Nb2C (P-3m1); PBEsol+SOC; density of states within about 0.4 eV of the Fermi energy: 0.521 states/eV per atom